Calculated properties

## K8Sn3SiO12 in Pm
DFT (PBEsol) results
electron effective mass: 0.44 electron masses

## Ge3Si5 in Cmm2, neutral Si vacancy (site 3 of 3), 32-atom cell, Ge-rich
r2SCAN meta-GGA results
formation energy: 3.52 eV

## (100) LaCu$_{2}$Ge$_{2}$ surface in No. 139, 8.5 Å thick
DFT (PBE) results
work function: 3.91 eV

## (110) GaP surface, 9.6 Å thick
PBEsol+D3(BJ) results
surface energy: 1.16 J/m²
lab value: surface energy = 0.94 J/m² ((110) face, fracture energy, fracture experiments)